Compound, Space group, Case, Theory, Remark, Result
InMg7, Fm-3m, -, r2SCAN, -, density of states within about 0.2 eV of the Fermi level 0.396 states/eV per atom
zirconium ditelluride (ZrTe2), R-3m, "biaxially strained by +1% in the (0001) plane, cell otherwise fixed", HSE06+D3(BJ), -, "density of states within about 0.2 eV of the Fermi level 0.185 states/eV per atom; mean Fermi velocity 5.458 10⁵ m/s; energy relative to the unstrained cell 1.583 meV/atom; mean in-plane stress, positive in tension 0.974 GPa"
AgNi2In, P63/mmc, -, LDA, "doubtful: the average over energy may be far from the value at the Fermi level itself, and can even change the other way", density of states within about 0.2 eV of the Fermi level 0.656 states/eV per atom
Zr2Cu3In2, R-3m, -, LDA, -, density of states within about 0.2 eV of the Fermi level 0.635 states/eV per atom
Al2RuTi, Fm-3m, -, WC, -, density of states within about 0.2 eV of the Fermi level 1.091 states/eV per atom; mean Fermi velocity 2.418 10⁵ m/s; spin polarisation near the Fermi level 58.35 %; largest spin moment on one atom 0.389 μB
IrNb5, Cmmm, -, PBEsol, -, density of states within about 0.2 eV of the Fermi level 0.725 states/eV per atom; shear modulus (Hill average) 74.66 GPa; Young's modulus (Hill average) 200.7 GPa; Poisson's ratio (Hill average) 0.344; longitudinal speed of sound in a polycrystal 5.391 km/s; transverse speed of sound in a polycrystal 2.628 km/s
NiTaP, P-6m2, -, r2SCAN, -, "density of states within about 0.2 eV of the Fermi level 0.154 states/eV per atom; mean Fermi velocity 3.776 10⁵ m/s; Drude plasma energy (along c) 1.927 eV; resistivity times mean free path, ρλ (mean over directions) 54.49 10⁻¹⁶ Ω m²; resistivity times mean free path, ρλ (in the basal plane) 54.18 10⁻¹⁶ Ω m²; resistivity times mean free path, ρλ (along c) 55.11 10⁻¹⁶ Ω m²"
CoNbTiSi2, I-4m2, -, TM, -, density of states within about 0.2 eV of the Fermi level 0.732 states/eV per atom; spin polarisation near the Fermi level 7.47 %; largest spin moment on one atom 1.254 μB
PtAu, P-3m1, -, HSE06, -, density of states within about 0.2 eV of the Fermi level 0.579 states/eV per atom; mean Fermi velocity 6.714 10⁵ m/s
Ru2LaGe2, I4/mmm, -, LDA, -, density of states within about 0.2 eV of the Fermi level 0.453 states/eV per atom
rock-salt ScS, Fm-3m, -, HSEsol, -, density of states within about 0.2 eV of the Fermi level 0.402 states/eV per atom; mean Fermi velocity 9.541 10⁵ m/s
dihafnium sulfide (Hf2S), P6_3/mmc, (10-10) in-plane biaxial strain of +2.4%, r2SCAN, doubtful, density of states within about 0.2 eV of the Fermi level 0.492 states/eV per atom